Computed values

We ran LDA on tetragonal La₂Ni₃MnSn₄ intermetallic (P4̄m2) (remark: not the ground state) and found that its magnetic moment is 0.3 μB/atom.

When tetragonal Pt₅Ni₃ intermetallic (I4̄m2) is calculated with HSEsol, the magnetic moment is 0.6 μB/atom.

When trigonal indium zinc vanadium fluoride (InZnVF₆) (P312) (FM state) is calculated with TM, the magnetic moment is 0.2 μB/atom.

We ran GGA-PBEsol on tetragonal CoNi₁₂Ag₃ intermetallic (P4/mmm) and found that its magnetic moment is 0.5 μB/atom.

We ran GGA-PBEsol on rhombohedral Pd₃Pt₂Ni₃ intermetallic (R3m) (16 GPa) and found that its magnetic moment is 0.4 μB/atom.

When tetragonal barium yttrium cobalt oxide (BaYCo₂O₅) (P4/mmm) (ferromagnetic (001) planes stacked antiferromagnetically) is calculated with GGA-PBEsol, the magnetic moment is 0.0 μB/atom.

We ran optB86b-vdW on orthorhombic Fe₅Ir intermetallic (Amm2) (remark: doubtful) and found that its magnetic moment is 0.0 μB/atom.

We ran LDA on triclinic C₁₀H₂₄Cu₂N₄O₈ (P1̄) (4 GPa) (remark: not the ground state) and found that its magnetic moment is 0.0 μB/atom.

When Heusler CrNi₂Al is calculated with r²SCAN, the magnetic moment is 1.1 μB/atom.

We ran PBEsol+SOC on tetragonal GdAgOSe (P4/nmm) ((001) plane strained biaxially by +4.5%) and found that its magnetic moment is 1.7 μB/atom.

When triclinic Cr₄Al₁₁ intermetallic (P1̄) is calculated with rSCAN, the magnetic moment is 0.3 μB/atom.

When tetragonal Ce₂O₂Te (I4/mmm) is calculated with GGA-PBEsol, the magnetic moment is 0.4 μB/atom.